First-principles data

Crystal	Case	Theory	Remark	Result
non-crystalline In-Zn oxide of metal composition In:Zn = 1:3	Zn atom (bonded to 5 O; 2.67 Å from the defect) at interstitial H (charge -1; as H on metal; nearest metals Zn at 1.7 Å, Zn at 1.7 Å, Zn at 2.5 Å, Zn at 2.7 Å and Zn at 2.8 Å)	r²SCAN	not checked against measurements; a learned potential made the glass; usually not the lowest form at this charge; without the cell's charged background, about 0.2 eV higher per unit of positive charge; with the core hole its sign may differ	initial-state Zn 1s core-level binding energy shift relative to the Zn average in the defect-free film -0.16 eV; defect-induced initial-state shift in the Zn 1s binding energy of the same atom 0.02 eV
gaseous CH4	name: methane	B2GP-PLYP-D3(BJ)//ωB97X-D3(BJ)	-	IP_vert 14.24 eV; adiabatic ionization energy 12.48 eV
Mo_Ir defect 0.6 Å beneath the Si-terminated (011) surface of IrSi	lattice parameters b < a < c	BEEF-vdW on rescaled rev-vdW-DF2 geometries	the same calculation in rev-vdW-DF2 missed its lab check on pure metals	ΔE_sub (Mo from Mo(s), Ir to Ir(s)) 1.65 eV; E_segr from a like site at 3.5 Å depth to this site (negative if exothermic) 0.31 eV
amorphous oxide with a metal composition of In:Ga:Zn = 2:1:2	O atom (neighbours Ga at 1.83 Å (which has 4 O), Ga at 1.95 Å (5 O), In at 2.21 Å (6 O); 3.92 Å from the defect) at an O vacancy (charge 0; the missing O was bonded to 2 In, 1 Ga and 1 Zn; nearest metals Zn at 1.5 Å, In at 1.9 Å, Ga at 2.5 Å, In at 2.6 Å and Zn at 3.1 Å)	HSE06 on r2SCAN geometries	such values missed their lab check; a learned potential made the glass; the sign means little, as η is near 1	¹⁷O QCC (C_Q) 4.35 MHz; η (EFG) 0.99